DFT results

Q: What does B3LYP-D4/C-PCM with no outer waters give for [Ta(C₃H₂O₄)(C₃H₃O₄)(OH)₂(H₂O)](aq) (distorted octahedral, singlet, ligand bound by 3 carboxyl O, protonated at carboxyl O; ligand, in any protonation state: malonate)?
A: The highest harmonic vibrational frequency is 3830 cm-1.

Task: estimate the rev-vdW-DF2//r2SCAN+rVV10 result for the etch reaction MnCl2(s) + Hacac(g) → MnCl(acac)(g) + HCl(g) of MnCl₂(s) in R-3m (remark: only r2SCAN+rVV10 has a lab check's verdict).
Answer: overall energy of reaction per atom etched 1.80 eV

Task: estimate the ωB97X-D3(BJ) result for gaseous SiCl(NH2)2⁻ (singlet, anion of: diamidochlorosilicon).
Answer: stockholder (Hirshfeld) charge on Si -0.06 e, stockholder (Hirshfeld) charge on Cl -0.46 e and sum of Hirshfeld atomic charges within each amido ligand -0.24 e

Task: estimate the r2SCAN result for an O vacancy near the interface of amorphous Al2O3 on amorphous InGa3Zn2O8 (1.2 Å into the amorphous Al2O3 from interface 2, at a site bonded to 3 Al) (remark: one site in one model; one charge is only metastable; a nearby site is lower; a lower state of another sort isn't counted; not converged with the cell's size; a lower structure may be missing; the same calculation in HSE06 missed its lab check).
Answer: +2/0 trap level above the valence band edge of amorphous InGa₃Zn₂O₈ 3.27 eV

Q: What does HSE06 on r2SCAN geometries give for an In atom (bonded to 6 O; 3.65 Å from the defect) at an O vacancy holding one H (charge -1; as H on metal; the missing O was bonded to 3 In and 1 Zn; nearest metals Ga at 1.6 Å, In at 1.7 Å, In at 2.4 Å, Zn at 3.0 Å and In at 3.6 Å) in amorphous In-Ga-Zn oxide (In:Ga:Zn = 2:1:1) (remark: such values missed their lab check, which had only other elements; a learned potential made the glass; metals trap two of the electrons, and in HSE06 such forms are almost never as stable as charge +1)?
A: The ¹¹⁵In quadrupolar coupling constant C_Q is -132 MHz.

Task: estimate the ωB97M-V//ωB97X-D3(BJ) result for the gas-phase reaction Ru(C2H5)Cp(CO)2 + Si(OH)(NH2)3 → Ru(OSi(NH2)3)(C2H5)(CO)2 + CpH (second reactant: a molecular model of a silanol on nitride; surface modeled: silicon nitride) (remark: not checked against measurements; the new group bends back onto the metal, which a surface may not allow).
Answer: enthalpy of reaction at 298 K 100.0 kJ mol⁻¹, reaction Gibbs energy ΔrG at 100 °C and 1 bar 106.6 kJ mol⁻¹, reaction Gibbs energy ΔrG at 200 °C and 1 bar 109.1 kJ mol⁻¹, reaction Gibbs energy ΔrG at 300 °C and 1 bar 111.8 kJ mol⁻¹ and reaction Gibbs energy ΔrG at 400 °C and 1 bar 114.7 kJ mol⁻¹

Q: What does DD-RSH-CAM give for the Zn interstitial in alpha-quartz germanium oxide in P3₁21?
A: The d_min(Zn–O), q = +2 is 1.98 Å and the d_min(Zn–O), q = 0 is 1.81 Å.

Q: What does LAK on r2SCAN geometries give for a Zn atom (bonded to 5 O at 1.98 to 2.40 Å) in amorphous indium zinc oxide with an atomic In:Zn ratio of 1:3 (sample 2, generated by quenching, no defect introduced) (remark: such values missed their lab check; a learned potential made the glass)?
A: The ⁶⁷Zn NQCC (C_Q) is 19.6 MHz.

Task: estimate the PBEsol on HSE06 geometries result for the H interstitial paired with the H interstitial in m-zirconium oxide (charge +1, spin 1/2, about C1 symmetry, nucleus: Zr with 7 O at 2.05 to 2.29 Å, 3.32 Å from the atom with the most spin) (remark: this charge is never the stable one).
Answer: site spin magnetisation (Voronoi-cell integration) 0.051 electrons

Task: estimate the HISS result for a near-interface Si dangling bond with three Si back-bonds at Al₂O₃/Si(001) (0.9 Å into the Si from interface 1, the upper (001) face of Si against Al2O3, total charge 0, reaction: Si-H + H2O → Si-OH + H2) (remark: one path at one site in one model; an end point may not be fully relaxed; not checked against measurements).
Answer: initial-state energy EIS referenced to the isolated neutral passivated dangling bond and H₂O(g) 0.24 eV

Task: estimate the binary-encounter-Bethe (BEB) theory on Hartree-Fock orbitals with an ωB97M-V threshold result for gaseous MoCp2(OMe)2 (name: bis(cyclopentadienyl)dimethoxomolybdenum) (remark: not checked against measurements; Hartree-Fock's electronic state may differ from DFT's).
Answer: total ionisation cross section σ_ion for 50 eV electrons 33.2 Å², total ionisation cross section σ_ion for 70 eV electrons 35.5 Å², total ionisation cross section σ_ion for 100 eV electrons 34.9 Å², total ionisation cross section σ_ion for 200 eV electrons 28.1 Å², total ionisation cross section σ_ion for 500 eV electrons 16.7 Å² and total ionisation cross section σ_ion for 1000 eV electrons 10.2 Å²

Q: What does ωB97M-V//r2SCAN+rVV10 give for HNMe2 adsorbed on bare rutile SnO2(110) (coverage 0.78 per nm², intact) (remark: depends on the slab's thickness)?
A: The adsorption energy (negative if bound) is -2.48 eV.